DFT results

crystal  symmetry  method  result
Ba3Hf2O7 (barium hafnium oxide)  I4/mmm, no. 139  r²SCAN shifted to the HSE06 gap  ordinary-ray index of refraction at a wavelength of 589 nm 2.01; n (E ∥ c, λ = 589 nm) 2.03
Cu3O18Sc2Se6  P2_1/c, no. 14  r²SCAN  net magnetization 0.00 μB per atom
La3STe2  C2/m, no. 12  r²SCAN+rVV10  EFG V_zz (S) 0.14 ×10²¹ V/m²; electric field gradient asymmetry η at the sulfur nucleus 0.62; abs(C_Q) for S 0.231 MHz; highest S NQR frequency 0.123 MHz
AsCsO4Tl2  Imm2, no. 44  r²SCAN  EFG V_zz (As) 1.60 ×10²¹ V/m²; electric field gradient asymmetry η at the arsenic nucleus 0.40; abs(C_Q) for As 12.0 MHz; highest As NQR frequency 6.16 MHz
BaScPt2Ga2 intermetallic  P-3m1, no. 164  r²SCAN  gallium 4s occupation number per atom 1.4; centroid of the occupied Ga 4s PDOS (E_F = 0) -6.47 eV; gallium 4p occupation number per atom 2.5; centroid of the occupied Ga 4p PDOS (E_F = 0) -2.75 eV
LaIr4Si2  P42/mnm  r²SCAN  silicon 3p occupation number per atom 2.8; centroid of the occupied Si 3p PDOS (E_F = 0) -4.57 eV
B3Ba3BiO9  R-3, no. 148  r²SCAN  energy above the ground-state hull 0.0 meV/atom; cohesive energy 6.01 eV atom⁻¹; volumetric mass density 5.64 g/cm3; E_form (SOC) -2.696 eV atom⁻¹
SrRhZn intermetallic  Pnma, no. 62  r²SCAN  unscreened Drude plasma energy 3.57 eV; lowest of the three principal unscreened plasma energies 3.01 eV; energy of the lowest plasmon mode 6.21 eV; localized surface plasmon resonance quality factor −ε_1/ε_2 at 633 nm 0.01; absorptance averaged over the solar spectrum in the opaque limit 44 %; visible light transmission (VLT) through a 10 nm film 27 %
ScCrS3  R-3  r²SCAN  density-of-states mass of conduction electrons 2.4 m_0; effective density of states for electrons at T = 300 K 9.3e+19 cm⁻³; energy offset of the next same-spin conduction band 0.02 eV; energy distance to the bottom of the conduction band of opposite spin 0.45 eV; hole effective mass m_p* 1.3 m_0; hole density-of-states effective mass 3.4 m_0
Ba3Sr2Ca4 intermetallic  C2/m, no. 12  r²SCAN  elastic tensor component C44 6.9 GPa; elastic tensor component C55 5.2 GPa; elastic tensor component C66 7.4 GPa; elastic tensor component C15 -2.8 GPa; elastic tensor component C25 2.7 GPa; elastic tensor component C35 1.6 GPa
BaMg4Ga  Pmma  r²SCAN  EFG V_zz (Ba) 5.95 ×10²¹ V/m²; electric field gradient asymmetry η at the barium nucleus 0.35; abs(C_Q) for Ba 33.9 MHz; highest Ba NQR frequency 17.3 MHz; EFG V_zz (Ga) -3.71 ×10²¹ V/m²; electric field gradient asymmetry η at the gallium nucleus 0.20
AgBrSrTe  R-3m, no. 166  r²SCAN+rVV10  shortest Ag–Te distance 2.86 Å; shortest Sr–Br distance 3.06 Å